Simulation summary

Calculations on near-interfacial V_O defect with one F atom added, a-HfO2 on a-InGaZn4O7 (z = 2.7 Å into amorphous InGaZn4O7, with z = 0 at interface 1) with HISS (remark: one site in one model; shallow levels aren't counted) yield a stable charge across the gap of amorphous InGaZn4O7 of 1 e.